Simulation summary

Q: What does ωB97X-D3(BJ) give for the gas-phase protolysis Sc(Me-amd)3 + HCl → Sc(Me-amd)2Cl + HMe-amd (HMe-amd: N,N'-dimethylacetamidine, Me-amd: N,N'-dimethylacetamidinate)?
A: The R_Sc–N (reacting bond in reactant 1) is 2.18 angstrom, the BO_Mayer(Sc–N) of the reacting bond in reactant 1 is 0.99, the Hirshfeld atomic charge on scandium in reactant 1 is 0.50 e, the H–Cl interatomic distance for the bond undergoing reaction in the second reactant is 1.28 angstrom and the H–Cl Mayer bond order in the second reactant (reacting bond) is 0.99.

Task: estimate the ωB97X-D3(BJ) result for the reactant complex of the gas-phase protolysis Sc(Me-amd)3 + CH3OH → Sc(Me-amd)2(CH3O) + HMe-amd (singlet; HMe-amd: N,N'-dimethylacetamidine, Me-amd: N,N'-dimethylacetamidinate).
Answer: Sc–N distance (bond broken in the reaction) 2.19 angstrom, Sc-N MBO (bond broken on reaction) 0.87, H–O distance (bond broken in the reaction) 1.00 angstrom, H-O MBO (bond broken on reaction) 0.87, Sc-O bond distance (bond that forms during the reaction) 2.30 angstrom and Sc–O Mayer BO (bond made in the reaction) 0.37

Q: What does ωB97X-D3(BJ) give for an intermediate of the gas-phase ligand exchange Sc(N(CH3)2)3 + Zn(C2H5)2 → Sc(N(CH3)2)2(C2H5) + Zn(N(CH3)2)(C2H5) (S = 0, new bonds formed and old bonds not yet broken)?
A: The Sc–N distance (bond broken in the reaction) is 2.11 angstrom, the Sc-N MBO (bond broken on reaction) is 0.50, the Zn–C distance (bond broken in the reaction) is 2.09 angstrom, the Zn-C MBO (bond broken on reaction) is 0.73, the Sc-C bond distance (bond that forms during the reaction) is 2.39 angstrom and the Sc–C Mayer BO (bond made in the reaction) is 0.41.